Computed values

| Crystal | Space group | System | Theory | Remark | Result |
|---|---|---|---|---|---|
| TaBr5 on C2H5-covered, Al-terminated Al3Ta(110) (C2H5 coverage 5.0 nm⁻²) | - | slab cell with a surface area of 1.4 nm² | rev-vdW-DF2 | this method missed its lab check on clean surfaces | binding energy to the surface (negative if bound) -0.51 eV |
| hexagonal La2O3 | P-3m1 | N on O's site next to Si on La's site, charge +3, spin 1/2, on the O site with 4 La at a mean 2.39 Å, about C1 symmetry, nucleus: O with 5 La at 2.41 to 2.99 Å, 3.13 Å from the atom with the most spin | HSE06 | - | p contribution to the site's PAW-sphere spin magnetisation 0.021 electrons |
| Mo/o-Hf0.5Zr0.5O2/Mo stack in short circuit ((001)-oriented Pca2_1 film, (110)-oriented metal) | - | 8 cation planes, ordered alloy, bcc Mo strained to fit the film, single-domain abrupt model, P vs cubic fluorite, top-interface electrode layer of Ti instead of Mo, P↓ away from the top | HSE06 band edges on the r²SCAN+rVV10 line-up | this method missed its lab check | n-type SBH (polarization away from the interface) 1.48 eV; Φ_n (P pointing toward the interface) 2.05 eV; Φ_p (P pointing away from the interface) 4.29 eV; Schottky barrier for holes Φ_Bp (P toward the contact) 3.73 eV |
| Pca2₁ ZrO2 with 6.25% La on cation sites and 3.12% Cl on anion sites | - | unstressed, one Zr30La2O62Cl2 SQS, uniform polarization inversion, polar → tetragonal → reversed polar | r²SCAN+rVV10 | this method missed its lab check; real films switch at far lower fields | intrinsic E_c from the steepest slope of the path (forward) 12.6 MV/cm; backward intrinsic coercive field (maximum-slope estimate from the switching path) 11.9 MV/cm |
| silicon-doped GeO2 in the rutile (P42/mnm) structure (Si on 4.17% of Ge sites, 1.5×10²¹ Si atoms per cm³) | - | neutral dopants in a periodic supercell, undoped r2SCAN lattice parameters, without SOC | TASK on r²SCAN geometries | not checked against measurements | host-band free-carrier count per dopant 0.00 |
| amorphous phase of In-Ga-Zn-O with 1:1:2 cation stoichiometry | - | O atom (bonded to 1 In, 1 Ga and 1 Zn at 1.80 to 2.10 Å) (the higher in coupling of 2 such), defect-free, melt-quenched sample 8 | r2SCAN | such values missed their lab check; a learned potential made the glass | ¹⁷O quadrupolar coupling constant C_Q 4.65 MHz; electric field gradient asymmetry parameter 0.49 |
| CoSi2 (cobalt disilicide) | Fm-3m | vacancy-assisted chromium migration, Co-site substitutional–vacancy pair, vacancy also on the Co site | optB86b-vdW on r²SCAN geometries | the same calculation in r2SCAN missed its lab check; an upper bound | diffusion activation energy at constant vacancy concentration 1.26 eV |
| monoclinic zirconium oxide | - | carbon replacing oxygen next to yttrium replacing zirconium, charge 0, spin 1/2, on the O site with 3 Zr at a mean 2.09 Å, about C1 symmetry, nucleus: O with 3 Zr at 2.07 to 2.10 Å, 2.77 Å from the atom with the most spin | HSE06 | - | ¹⁷O principal hyperfine coupling constant (smallest in magnitude) -8.50 MHz; ¹⁷O A-tensor eigenvalue of intermediate magnitude -8.60 MHz; largest-magnitude principal value of the ¹⁷O hyperfine tensor -21.4 MHz; A_iso^core(¹⁷O) 3.28 MHz |
| TiSi2 (titanium disilicide) | Cmcm | vacancy-assisted germanium migration, on the Si site, paired with a V_Si, axes a < c < b | r2SCAN | not checked against measurements | solute–vacancy binding energy (positive = attractive) 0.25 eV |
| gas-phase protolysis Sc(Me-amd)Cp2 + HCOOH → Sc(Me-amd)(HCOO)Cp + CpH | - | Me-amd: N,N'-dimethylacetamidinate | ωB97M-V//ωB97X-D3(BJ) | this method missed its lab check on activation energies | Δ‡H at 298 K (singlet PES, referenced to separated reactants) 23.9 kJ mol⁻¹ |
| dissociation of adsorbed (CH3)2NNH2 to adsorbed N(CH3)2 and NH2 on the Ir(111) surface with PF3 preadsorbed at a coverage of 2.9 nm⁻² | - | slab cell with a surface area of 1.03 nm² | harmonic transition-state theory on r²SCAN+rVV10//rev-vdW-DF2 | the same calculation in rev-vdW-DF2 missed its lab check on clean surfaces' barriers; may be too fast, as any rise to the separated fragments isn't counted | log10 of the rate constant of the forward reaction in s⁻¹ at 200 °C 10.3; log10 of the rate constant of the forward reaction in s⁻¹ at 300 °C 10.8; log10 of the rate constant of the forward reaction in s⁻¹ at 400 °C 11.2 |
| gaseous IrF2Cl | - | name: chlorodifluoroiridium | binary-encounter-Bethe (BEB) theory on G0W0 levels//ωB97X-D3(BJ) | not checked against measurements | total electron impact ionisation cross-section at 12 eV 0.281 Å²; total electron impact ionisation cross-section at 15 eV 1.24 Å²; total electron impact ionisation cross-section at 20 eV 3.56 Å²; total electron impact ionisation cross-section at 30 eV 7.04 Å²; total electron impact ionisation cross-section at 50 eV 10.2 Å²; total electron impact ionisation cross-section at 70 eV 11.1 Å² |